| formula | case | method | remark | ¹⁷O quadrupolar coupling constant C_Q [MHz] |
|---|---|---|---|---|
| InGaZnO₄ in a low-density amorphous state at 4.75 g/cm³ | O atom (bonded to 2 Ga and 1 Zn; 3.26 Å from the defect) at interstitial H (charge +1; as a hydroxyl; nearest metals Zn at 2.5 Å, In at 2.6 Å, Ga at 2.6 Å, Zn at 2.6 Å and Zn at 2.8 Å) | HSE06 on r²SCAN geometries | such values missed their lab check; a learned potential made the glass; includes a lasting rearrangement of the glass | 5.42 |